Simulation summary

| formula | symmetry | case | method | volume [Å³ per atom] |
|---|---|---|---|---|
| NbAu3 | Pmmn | - | vdW-DF2 | 19.7 |
| Cs$_{2}$ZnSi | #63 | (001)-plane biaxial strain: -3% | PET-MAD-S 1.6 (machine-learned potential) | 36.5 |
| Cd4SnO5 | I4 | - | r2SCAN | 13.7 |
| Li$_{5}$PO | #123 | - | HSE06 | 10.9 |